Computed values

orthorhombic Sc2Co4BCSi2 (space group Amm2, orthorhombic) | r²SCAN | average nearest-neighbor distance around C (CN = 5): 2.039 Å